Computed values

1. cubic Ag (Fm-3m), freestanding 0.41 nm thick membrane with (100) surface orientation, made, at 300 K, for charge transport in the [001] direction in a slab of 2 atomic planes: PBEsol on rescaled r2SCAN geometries (remark: not checked against measurements) ballistic-limit G/W (chemical potential shift Δμ = -0.2 eV) 5.18 G₀/nm, ballistic-limit G/W (chemical potential shift Δμ = -0.1 eV) 5.30 G₀/nm, ballistic-limit G/W (chemical potential shift Δμ = +0.1 eV) 5.50 G₀/nm, ballistic-limit G/W (chemical potential shift Δμ = +0.2 eV) 5.60 G₀/nm
2. hexagonal Ru (P6$_{3}$/mmc), freestanding 1.71 nm thick membrane with (0001) surface orientation, made, slab of 8 atomic layers, ordered N adlayer (7.9 atoms/nm²) on the top surface, 300 K, transport along [11-20]: PBEsol on rescaled r2SCAN geometries (remark: not checked against measurements) ballistic-limit G/W (chemical potential shift Δμ = -0.2 eV) 26.2 G₀/nm, ballistic-limit G/W (chemical potential shift Δμ = -0.1 eV) 26.2 G₀/nm, ballistic-limit G/W (chemical potential shift Δμ = +0.1 eV) 27.2 G₀/nm, ballistic-limit G/W (chemical potential shift Δμ = +0.2 eV) 29.4 G₀/nm
3. Mo (Im-3m), free-standing 1.34 nm thick (110) film, 6 atomic layers, 300 K, current along [001]: r2SCAN (remark: not checked against measurements) ballistic-limit G/W (chemical potential shift Δμ = -0.2 eV) 23.1 G₀/nm, ballistic-limit G/W (chemical potential shift Δμ = -0.1 eV) 23.2 G₀/nm, ballistic-limit G/W (chemical potential shift Δμ = +0.1 eV) 24.7 G₀/nm, ballistic-limit G/W (chemical potential shift Δμ = +0.2 eV) 26.4 G₀/nm
4. hexagonal MoP (P-6m2), freestanding 0.84 nm thick membrane with (10-10) surface orientation, made, 6-atomic-layer slab, asymmetrically terminated, topmost layer P, 300 K, J ∥ [1-210]: RPBE on rescaled r2SCAN geometries (remark: not checked against measurements) ballistic-limit G/W (chemical potential shift Δμ = -0.2 eV) 7.03 G₀/nm, ballistic-limit G/W (chemical potential shift Δμ = -0.1 eV) 7.44 G₀/nm, ballistic-limit G/W (chemical potential shift Δμ = +0.1 eV) 7.97 G₀/nm, ballistic-limit G/W (chemical potential shift Δμ = +0.2 eV) 6.65 G₀/nm
5. cubic Nb (Im-3m), freestanding 0.47 nm thick membrane with (110) surface orientation, made, at 300 K, for charge transport in the [001] direction in a slab of 2 atomic planes: PBEsol on rescaled r2SCAN geometries (remark: not checked against measurements) ballistic Landauer conductance per width 12.7 G₀/nm, ballistic conductance normalised to cross-sectional area 2.12 ×10¹⁵ S/m², specific ballistic conductance (G/A) divided by its bulk value 1.07, σ/σ$_{bulk}$ in the constant relaxation time approximation with τ = τ$_{bulk}$ 1.05
6. cubic Cu (Fm-3m), freestanding 0.62 nm thick membrane with (111) surface orientation, made, slab of 3 atomic layers, ordered F adlayer (9 atoms/nm²) on the top surface, 300 K, transport along [1-21]: PBEsol on rescaled r2SCAN geometries (remark: not checked against measurements) ballistic Landauer conductance per width 7.78 G₀/nm, ballistic conductance normalised to cross-sectional area 0.976 ×10¹⁵ S/m², specific ballistic conductance (G/A) divided by its bulk value 0.858, σ/σ$_{bulk}$ in the constant relaxation time approximation with τ = τ$_{bulk}$ 0.647, ballistic conductance relative to the clean film along the same crystal direction 0.810
7. tetragonal MoSi$_{2}$ (I4/mmm), freestanding 1.78 nm thick membrane with (101) surface orientation, made, atomic layers: 18, termination: Si on Mo (both faces), unrelaxed first interlayer spacing: 0.99 Å, temperature: 300 K, current direction: [1-1-1]: PBEsol + non-self-consistent spin-orbit coupling on rescaled r2SCAN geometries (remark: not checked against measurements) ballistic Landauer conductance per width 7.00 G₀/nm, ballistic conductance normalised to cross-sectional area 0.306 ×10¹⁵ S/m², specific ballistic conductance (G/A) divided by its bulk value 1.97, σ/σ$_{bulk}$ in the constant relaxation time approximation with τ = τ$_{bulk}$ 1.09
8. cubic Ta (Im-3m), freestanding 3.98 nm thick membrane with (110) surface orientation, made, at 300 K, for charge transport in the [1-1-1] direction in a slab of 17 atomic planes: r2SCAN (remark: not checked against measurements) ballistic-limit G/W (chemical potential shift Δμ = -0.2 eV) 79.5 G₀/nm, ballistic-limit G/W (chemical potential shift Δμ = -0.1 eV) 76.8 G₀/nm, ballistic-limit G/W (chemical potential shift Δμ = +0.1 eV) 68.3 G₀/nm, ballistic-limit G/W (chemical potential shift Δμ = +0.2 eV) 65.0 G₀/nm
9. hexagonal WC (P-6m2), freestanding 0.99 nm thick membrane with (0001) surface orientation, made, 7-atomic-layer slab, W termination on both surfaces, 300 K, current ∥ [11-20]: PBEsol on rescaled r2SCAN geometries (remark: not checked against measurements) ballistic Landauer conductance per width 6.62 G₀/nm, ballistic conductance normalised to cross-sectional area 0.519 ×10¹⁵ S/m², specific ballistic conductance (G/A) divided by its bulk value 1.71, σ/σ$_{bulk}$ in the constant relaxation time approximation with τ = τ$_{bulk}$ 1.73
10. NiSi (Pnma), free-standing 1.17 nm thick (010) film, 7 atomic layers, with 3.5 H atoms/nm² adsorbed in an ordered layer on the top face, 300 K, current along [100]: PBEsol on rescaled r2SCAN geometries (remark: not checked against measurements) ballistic-limit G/W (chemical potential shift Δμ = -0.2 eV) 6.90 G₀/nm, ballistic-limit G/W (chemical potential shift Δμ = -0.1 eV) 7.49 G₀/nm, ballistic-limit G/W (chemical potential shift Δμ = +0.1 eV) 8.14 G₀/nm, ballistic-limit G/W (chemical potential shift Δμ = +0.2 eV) 8.01 G₀/nm
11. cubic RhSi (P2$_{1}$3), freestanding 1.08 nm thick membrane with (111) surface orientation, made, asymmetric slab of 16 atomic layers, Rh-terminated top surface cut 0.81 Å above the next Si layer, T = 300 K, transport along [1-21]: r2SCAN (remark: not checked against measurements) ballistic-limit G/W (chemical potential shift Δμ = -0.2 eV) 2.72 G₀/nm, ballistic-limit G/W (chemical potential shift Δμ = -0.1 eV) 3.18 G₀/nm, ballistic-limit G/W (chemical potential shift Δμ = +0.1 eV) 1.89 G₀/nm, ballistic-limit G/W (chemical potential shift Δμ = +0.2 eV) 0.803 G₀/nm
12. Al3Sc (Pm-3m), free-standing 1.18 nm thick (111) film, 5 atomic layers, with 3.5 H atoms/nm² adsorbed in an ordered layer on the top face, 300 K, current along [1-21]: PBEsol on rescaled r2SCAN geometries (remark: not checked against measurements) ballistic-limit G/W (chemical potential shift Δμ = -0.2 eV) 5.65 G₀/nm, ballistic-limit G/W (chemical potential shift Δμ = -0.1 eV) 4.81 G₀/nm, ballistic-limit G/W (chemical potential shift Δμ = +0.1 eV) 5.48 G₀/nm, ballistic-limit G/W (chemical potential shift Δμ = +0.2 eV) 5.68 G₀/nm
13. Co (Fm-3m), free-standing 2.2 nm thick (111) film, 11 atomic layers, 300 K, current along [10-1]: RPBE on rescaled PBEsol geometries (remark: not checked against measurements) ballistic Landauer conductance per width 35.4 G₀/nm, ballistic conductance normalised to cross-sectional area 1.22 ×10¹⁵ S/m², specific ballistic conductance (G/A) divided by its bulk value 0.763, σ/σ$_{bulk}$ in the constant relaxation time approximation with τ = τ$_{bulk}$ 0.791, majority-spin fraction of the ballistic conductance 42 %
14. cubic AlMo$_{3}$ (Pm-3n), freestanding 0.43 nm thick membrane with (100) surface orientation, made, transport at 300 K along the in-plane <100> axis of higher resistivity, slab of 3 atomic layers ending in Al/Mo planes on both sides: PBEsol on rescaled r2SCAN geometries (remark: not checked against measurements; functionals differ widely on its moments) ballistic-limit G/W (chemical potential shift Δμ = -0.2 eV) 5.97 G₀/nm, ballistic-limit G/W (chemical potential shift Δμ = -0.1 eV) 4.69 G₀/nm, ballistic-limit G/W (chemical potential shift Δμ = +0.1 eV) 5.00 G₀/nm, ballistic-limit G/W (chemical potential shift Δμ = +0.2 eV) 4.23 G₀/nm
15. cubic Ir (Fm-3m), freestanding 0.67 nm thick membrane with (111) surface orientation, made, slab of 3 atomic layers, ordered Cl adlayer (7.8 atoms/nm²) on the top surface, 300 K, transport along [10-1]: r2SCAN (remark: not checked against measurements; the adsorbed atoms are so close that they probably repel and overlap) ballistic Landauer conductance per width 13.0 G₀/nm, ballistic conductance normalised to cross-sectional area 1.51 ×10¹⁵ S/m², specific ballistic conductance (G/A) divided by its bulk value 0.754, σ/σ$_{bulk}$ in the constant relaxation time approximation with τ = τ$_{bulk}$ 0.534, ballistic conductance relative to the clean film along the same crystal direction 0.720
16. cubic AlNi (Pm-3m), freestanding 0.72 nm thick membrane with (100) surface orientation, made, 5 atomic layers thick, Al-terminated top and bottom, top side covered with 6.1 ordered H adatoms per nm², current in the [011] direction at 300 K: PBEsol on rescaled r2SCAN geometries (remark: not checked against measurements) ballistic-limit G/W (chemical potential shift Δμ = -0.2 eV) 8.06 G₀/nm, ballistic-limit G/W (chemical potential shift Δμ = -0.1 eV) 7.70 G₀/nm, ballistic-limit G/W (chemical potential shift Δμ = +0.1 eV) 8.80 G₀/nm, ballistic-limit G/W (chemical potential shift Δμ = +0.2 eV) 8.70 G₀/nm
17. cubic AlIr (Pm-3m), freestanding 1.06 nm thick membrane with (110) surface orientation, made, slab of 5 atomic layers, ordered F adlayer (7.9 atoms/nm²) on the top surface, 300 K, transport along [001]: r2SCAN (remark: not checked against measurements) ballistic-limit G/W (chemical potential shift Δμ = -0.2 eV) 9.87 G₀/nm, ballistic-limit G/W (chemical potential shift Δμ = -0.1 eV) 9.56 G₀/nm, ballistic-limit G/W (chemical potential shift Δμ = +0.1 eV) 8.87 G₀/nm, ballistic-limit G/W (chemical potential shift Δμ = +0.2 eV) 7.96 G₀/nm
18. tetragonal WSi$_{2}$ (I4/mmm), freestanding 0.68 nm thick membrane with (110) surface orientation, made, slab of 3 atomic layers, ordered N adlayer (5.6 atoms/nm²) on the top surface, 300 K, transport along [1-1-1]: RPBE on rescaled r2SCAN geometries (remark: not checked against measurements) ballistic Landauer conductance per width 6.29 G₀/nm, ballistic conductance normalised to cross-sectional area 0.707 ×10¹⁵ S/m², specific ballistic conductance (G/A) divided by its bulk value 4.44, σ/σ$_{bulk}$ in the constant relaxation time approximation with τ = τ$_{bulk}$ 2.06, ballistic conductance relative to the clean film along the same crystal direction 0.860
19. cubic AlRh (Pm-3m), freestanding 0.42 nm thick membrane with (110) surface orientation, made, at 300 K, for charge transport in the [1-10] direction in a slab of 2 atomic planes: PBEsol on rescaled r2SCAN geometries (remark: not checked against measurements) ballistic Landauer conductance per width 5.63 G₀/nm, ballistic conductance normalised to cross-sectional area 1.04 ×10¹⁵ S/m², specific ballistic conductance (G/A) divided by its bulk value 2.46, σ/σ$_{bulk}$ in the constant relaxation time approximation with τ = τ$_{bulk}$ 1.91
20. cubic AlRu (Pm-3m), freestanding 1.04 nm thick membrane with (100) surface orientation, made, 7 atomic layers thick, Al-terminated top and bottom, top side covered with 5.6 ordered H adatoms per nm², current in the [011] direction at 300 K: r2SCAN (remark: not checked against measurements) ballistic Landauer conductance per width 10.7 G₀/nm, ballistic conductance normalised to cross-sectional area 0.794 ×10¹⁵ S/m², specific ballistic conductance (G/A) divided by its bulk value 0.583, σ/σ$_{bulk}$ in the constant relaxation time approximation with τ = τ$_{bulk}$ 0.512, ballistic conductance relative to the clean film along the same crystal direction 1.07
21. cubic AlCo (Pm-3m), freestanding 3.02 nm thick membrane with (111) surface orientation, made, 37-atomic-layer slab, Al termination on both surfaces, 300 K, current ∥ [10-1]: RPBE on rescaled PBEsol geometries (remark: not checked against measurements) ballistic Landauer conductance per width 15.8 G₀/nm, ballistic conductance normalised to cross-sectional area 0.399 ×10¹⁵ S/m², specific ballistic conductance (G/A) divided by its bulk value 0.953, σ/σ$_{bulk}$ in the constant relaxation time approximation with τ = τ$_{bulk}$ 0.703
22. cubic Mo$_{3}$Si (Pm-3n), freestanding 0.46 nm thick membrane with (111) surface orientation, made, 7-atomic-layer slab, Si termination on both surfaces, 300 K, current ∥ [10-1]: r2SCAN (remark: not checked against measurements) ballistic Landauer conductance per width 1.75 G₀/nm, ballistic conductance normalised to cross-sectional area 0.296 ×10¹⁵ S/m², specific ballistic conductance (G/A) divided by its bulk value 0.379, σ/σ$_{bulk}$ in the constant relaxation time approximation with τ = τ$_{bulk}$ 0.0980
23. tetragonal NbAs (I4$_{1}$md), freestanding 1.77 nm thick membrane with (001) surface orientation, made, asymmetric slab of 12 atomic layers, Nb-terminated top surface, 300 K, transport along the higher-conductivity in-plane <100> direction: RPBE on rescaled r2SCAN geometries (remark: not checked against measurements) ballistic Landauer conductance per width 6.20 G₀/nm, ballistic conductance normalised to cross-sectional area 0.270 ×10¹⁵ S/m², specific ballistic conductance (G/A) divided by its bulk value 5.04, σ/σ$_{bulk}$ in the constant relaxation time approximation with τ = τ$_{bulk}$ 3.71, majority-spin fraction of the ballistic conductance 48 %
24. tetragonal TiAl$_{3}$ (I4/mmm), freestanding 0.79 nm thick membrane with (101) surface orientation, made, D022 structure, 9 atomic layers, both faces Al-terminated and cut 0.87 Å above the next Al layer, 300 K, current along [010]: RPBE on rescaled r2SCAN geometries (remark: not checked against measurements) ballistic Landauer conductance per width 3.96 G₀/nm, ballistic conductance normalised to cross-sectional area 0.386 ×10¹⁵ S/m², specific ballistic conductance (G/A) divided by its bulk value 0.719, σ/σ$_{bulk}$ in the constant relaxation time approximation with τ = τ$_{bulk}$ 0.537